Ag2GaBSe4 in I-4 (anion: Se) was studied in r²SCAN, where its energy of hydrolysis to H2Se equals -1.32 eV per H₂O.